Calculated properties

At the r2SCAN level, potassium niobium tungsten oxide (K3NbWO7) (space group Cmc2_1) shows a net magnetic moment of 0.00 μB/atom.
At the r²SCAN+D4 level, SbOCl (space group P2_1/m) shows a net magnetic moment of 0.00 μB/atom.
According to rev-vdW-DF2, wolframite-type WMgO4 (space group P2/c) has a net magnetic moment of 0.00 μB/atom.
According to r2SCAN, SnSO4 (space group Pnma) has a net magnetic moment of 0.00 μB/atom.
According to r2SCAN, CsZrO4B (space group P-62m) has a net magnetic moment of 0.00 μB/atom.
At the HSE06+D3 level, ScBaO2F (space group P4/mmm) shows a net magnetic moment of 0.00 μB/atom.
According to r2SCAN, K2N4O3 (space group Amm2) has a net magnetic moment of 0.00 μB/atom.
According to rev-vdW-DF2, calcium copper oxide (Ca2CuO3) (space group Immm) has a net magnetic moment of 0.00 μB/atom.
According to r²SCAN+rVV10, PdGeSe (space group Pmn2_1) has a net magnetic moment of 0.00 μB/atom.
At the r2SCAN level, intermetallic NaAcPd4 (space group F-43m) shows a net magnetic moment of 0.00 μB/atom.
According to r²SCAN+rVV10, intermetallic Y3MgRu2 (space group P4/mmm) has a net magnetic moment of 0.00 μB/atom.
According to r2SCAN, potassium strontium palladium hydride (KSrPd2H4) (space group P4/mmm) has a net magnetic moment of 0.00 μB/atom.
According to r2SCAN, thallium copper indium sulfide (Tl2CuIn3S6) (space group R3m) has a net magnetic moment of 0.00 μB/atom.
At the r2SCAN level, SrBPO5 (space group P3121) shows a net magnetic moment of 0.00 μB/atom.
At the PBEsol level, defect chalcopyrite In2ZnTe4 shows a net magnetic moment of 0.00 μB/atom.
At the r2SCAN level, copper indium selenide (CuIn5Se8) (space group P-4) shows a net magnetic moment of 0.00 μB/atom.